First-principles data

Hg<sub>2</sub>ZnTe<sub>3</sub> in I-4m2; LDA (remark: without LO-TO splitting); highest zone-center phonon frequency: 179 cm-1